DFT results

Task: estimate the DFT-PBEsol result for Sr3CaAu4As4 [C2/m] (remark: doubtful: the cell and its end members may not have kept one structure).
Answer: enthalpy of mixing ΔH_mix from the P63/mmc end members SrAuAs and CaAuAs 3.724 meV/atom